First-principles data

Formula  Space group  System  Theory  Result  experiment
Co8Si15P  F-43m  non-spin-polarized  r²SCAN  atomic volume 12.5 Å^3/atom  -
MgAl2SiN4  Pmn21  -  HSE  atomic volume 10.5 Å^3/atom  -
Al6Ge5  R-3c  -  r²SCAN  electronic part of the relative permittivity at the r²SCAN level 27.41  -
La3SnO6  R-3  point defect Sr_La  r²SCAN, against HSE06's band edges  depth of the donor charge transition level from the CBM 1.63 eV; acceptor ionisation energy (E_A − E_V) 1.67 eV; ionization energy of the deepest defect level, measured from the nearer band edge 1.63 eV  -
CLYC (Cs2LiYCl6)  -  -  r²SCAN  ρ_calc 3.30 g/cm3; decomposition energy ΔE_d (compound minus competing phases) -19 meV atom⁻¹; cohesive energy (E_coh) 3.95 eV/atom  density 3.31 g/cm³
Rb2CN2  C2/m  -  HSE  calculated smallest direct band-gap energy E_g,dir 4.17 eV; calculated band gap with SOC 4.17 eV  -
Sc6Rh2Sn  Immm  -  r²SCAN  atomic volume 21.3 Å^3/atom  -
CdZnTe2  I-42d  Te vacancy  r²SCAN+rVV10, against HSE06's band edges  depth of the donor charge transition level from the CBM 1.21 eV; acceptor ionisation energy (E_A − E_V) 1.62 eV; ionization energy of the deepest defect level, measured from the nearer band edge 0.67 eV  -